Computed values

formula  space group  theory  closest Y–Sb contact distance [Å]  closest Y–Bi contact distance [Å]
Bi$_{3}$SbY$_{4}$  P2/c, monoclinic  r2SCAN+rVV10  3.11  3.13